Computed values

r²SCAN+D3(BJ) gives monoclinic C20H8N2S4 (P2_1, #4) (at 6 GPa) a lowest optical phonon frequency at Γ (imaginary shown as negative) of 23.34 1/cm.
r²SCAN gives Zn2HfGeO6 (R3) a theoretical density of 7.464 g/cm^3, an average nearest-neighbor distance of 1.930 Å, a cell length a of 5.152 Å, a unit-cell parameter c of 27.75 Å and a mean distance between the germanium site and the 6 closest atoms of 1.926 Å.